Compound  Case  Method  Remark  Greatest force pulling the HfCl4 back [eV/Å]  Rise of the HfCl4 at the greatest force [Å]  Angle of its flight from the normal (as the HfCl4 comes clear) [degrees]  Kinetic energy of its lateral motion (as the HfCl4 comes clear) [eV]  Kinetic energy of its rotation and vibration (as the HfCl4 comes clear) [eV]  Kinetic energy of the slab (as the HfCl4 comes clear) [eV]
amorphous HfO₂ surface with 6.7 nm⁻² OH, modified by OH→Cl replacement at 6.7 nm⁻²  recoil ejection of HfCl4 from the surface, single trajectory, E_recoil = 11.8 eV, HfCl₄ with its bridging ligands kicked collectively along the outward normal, 2 Hf–O + 4 Cl–Hf bonds to the surface, Hf depth 2.37 Å below the top atom, cell area 1.19 nm², 0 K  r2SCAN molecular dynamics  a learned potential made the glass  6.61  0.72  19  0.07  1.50  1.30